Calculated properties

wolframite InTaO4 (space group P2/c) | DFT (r2SCAN) | energy above hull: 0.0 meV/atom | cohesive energy: 6.25 eV/atom | density: 8.23 g/cm³ | formation energy with spin-orbit coupling: -2.628 eV/atom
1T-SnS2 | r2SCAN+rVV10 | nearest neighbours (Sn–S): 2.57 Å